Simulation summary

The (010) surface of SnGeSi4 (Cm) (8.0 Å film, hydrogen-capped) was studied in hybrid DFT (HSE06), where its theoretical Eg equals 1.91 eV.
Within DFT-LDA, neutral antisite Ga on the As sublattice (next to 1 Al and 3 Ga) in Ga2AlAs3 (No. 156) (+3% biaxial strain in the (0001) plane (cubic {111}), 24-atom supercell) (remark: doubtful: the moment doesn't fit the electron count, so bands are partly filled on this k-mesh) is found to have a total spin magnetic moment of the cell of 0.581 μB and a highest spin magnetic moment among all atomic sites of 0.136 μB.